Calculated properties

Task: estimate the PBEsol result for cubic titanium nitride in Fm-3m (in tension along [110], other stresses relaxed).
Answer: true tensile stress at 1% strain 4.65 GPa, true tensile stress at 2.5% strain 11.1 GPa, true tensile stress at 5% strain 20.8 GPa, true tensile stress at 7.5% strain 29.1 GPa, true tensile stress at 10% strain 36.1 GPa and true tensile stress at 12.5% strain 42.0 GPa

Q: What does PBEsol give for AlN in P63mc (wurtzite structure, under a constant hydrostatic tension of 2 GPa, in tension along [0001], other stresses relaxed, stress and strain counted from the hydrostatic state)?
A: The true tensile stress at 1% strain is 3.15 GPa, the true tensile stress at 2.5% strain is 8.05 GPa, the true tensile stress at 5% strain is 16.3 GPa, the true tensile stress at 7.5% strain is 24.1 GPa, the true tensile stress at 10% strain is 30.9 GPa and the true tensile stress at 12.5% strain is 35.9 GPa.

Task: estimate the PBEsol result for Si in Fd-3m (in tension along [100], other stresses relaxed).
Answer: true tensile stress at 15% strain 19.4 GPa, true tensile stress at 17.5% strain 22.0 GPa, true tensile stress at 20% strain 24.2 GPa, true tensile stress at 22.5% strain 25.4 GPa, true tensile stress at 25% strain 25.7 GPa and true tensile stress at 26.2% strain 25.3 GPa

Task: estimate the PBEsol result for cubic aluminum in Fm-3m (in uniaxial strain normal to (111), lateral lattice held) (remark: past the first instability in r2SCAN).
Answer: true tensile stress at 18% strain 11.2 GPa, true tensile stress at 21% strain 11.6 GPa, true tensile stress at 24% strain 11.9 GPa, true tensile stress at 27% strain 11.9 GPa, true tensile stress at 30% strain 11.9 GPa and true tensile stress at 33% strain 11.8 GPa